cubic SrTiO3 (space group Pm-3m), Re on Ti's site by DFT (r2SCAN) (remark: the spin is unsure) -> local moment on the Re atom (charge +1, in its PAW sphere) 1.40 μB, local moment on the Re atom (charge 0, in its PAW sphere) 2.06 μB